Computed values

rock-salt magnesium monoxide, Ti replacing Mg (Ti_Mg), in the q = +2 charge state / r²SCAN / distance from Ti to O (the 6 nearest O): 1.99 Å / stretching force constant between Ti and O (the 6 nearest O): 4.1 eV/Å²
β-Ga2O3 (C2/m), Ti on Ga's site, octahedral Ga site, charge +1 / HSE06 / distance from Ti to O (the 2 nearest O): 1.87 Å / stretching force constant between Ti and O (the 2 nearest O): 10.1 eV/Å² / distance from Ti to O (the 3rd nearest O): 1.92 Å / stretching force constant between Ti and O (the 3rd nearest O): 6.6 eV/Å² / distance from Ti to O (the 4th nearest O): 2.01 Å / stretching force constant between Ti and O (the 4th nearest O): 3.6 eV/Å²